Simulation summary

[MACE-MPA-0 (machine-learned potential)] CdSc₂O₄ [No. 227]: K0 = 132 GPa
[r²SCAN] InGa₂P₃ [No. 119]: K0 = 81 GPa
[MACE-MPA-0 (machine-learned potential)] MgHfO₃ (magnesium hafnate) [No. 62]: K0 = 171 GPa
[SevenNet-l3i5+D3(BJ) (machine-learned potential)] ordered Sn₀.₅Si₀.₅O₂ [No. 3]: K0 = 24 GPa